Crystal	Symmetry	Case	Method	Remark	Result
Heusler YCu2In(1 1 0) surface	-	thickness t = 6.9 Å	r2SCAN+SOC	-	work function 3.72 eV
La2YGa6	R-3m	-	HSE06	-	density of states within about 0.4 eV of the Fermi level 0.384 states/eV per atom; shear modulus (Hill average) 58.49 GPa; Young's modulus (Hill average) 138.8 GPa; highest zone-centre vibration of the computed cell 259.0 cm⁻¹; Poisson's ratio (Hill average) 0.187; longitudinal speed of sound in a polycrystal 4.912 km/s
Zr4Au4AlGa3	P-43m	-	r²SCAN	-	shear modulus (Hill average) 55.74 GPa; Young's modulus (Hill average) 146.1 GPa; elastic constant C11 183.1 GPa; elastic constant C12 101.2 GPa; elastic constant C44 68.50 GPa; Poisson's ratio (Hill average) 0.310
Rb4ZrTiSb4	I222	-	r2SCAN50	-	calculated band gap 2.72 eV
CaZn4Al2	I4/mmm	(101) surface, 12.3 Å film	r2SCAN+D3(BJ)-ATM	-	work function 4.47 eV
HfMoZrSnSe8	P-1	-	r2SCAN+rVV10	-	formation energy -0.93 eV per atom
CaCo2B2N	I4/mmm	(100) surface, 5.1 Å film	r²SCAN	-	mean distance to the nearest neighbour 1.791 Å; distance between the film's outermost nuclei 3.638 Å; shortest distance between two atoms 1.370 Å
AgNiO2(0 0 1) surface	C2/c	thickness t = 5.0 Å	GGA-PBEsol	-	surface energy 0.58 J/m²
Sn2Ge3STe4	Cm	Bi substituting for Ge (6-fold site), 1 in 9	r²SCAN	-	lattice constant a 7.730 Å; lattice constant b 20.83 Å; lattice constant c 4.570 Å; mean distance from the doped site to its 6 nearest neighbours 3.165 Å; change in volume per atom 0.503 %
Ti4CuNiAl6	P-3m1	-	HISS	-	density of states within about 0.4 eV of the Fermi level 0.335 states/eV per atom; spin polarisation near the Fermi level -29.39 %; largest spin moment on one atom 1.107 μB
Ti2Rh2CoCuAl2	P-4m2	Ga incorporated on the Al sublattice (GaAl), 1 out of 8	GGA-PBEsol	-	substitution energy 0.37 eV
VGeSb(1 0 0) surface	P4/nmm	thickness t = 9.0 Å	LDA	-	magnetic moment 0.16 μB per atom
BaMg6Zn4	P-6m2	neutral Mg-site vacancy (VMg) (11-fold site), 33-atom supercell, referenced to the pure elements	r2SCAN+SOC	doubtful: it includes the strain energy of another functional's geometry	formation energy 1.41 eV
Hf6PtTe2(10-10) surface	P-62m	thickness t = 19.8 Å	GGA-PBEsol	-	surface energy 1.41 J/m²
L12 AgCu3(1 1 1) surface	-	thickness t = 8.6 Å	WC	-	density of states within about 0.2 eV of the Fermi level 0.269 states/eV per atom
Mg2RhAu	Fm-3m	Cu incorporated on the Rh sublattice (CuRh), 1 out of 8	GGA-PBEsol	-	density of states within about 0.4 eV of the Fermi level 0.400 states/eV per atom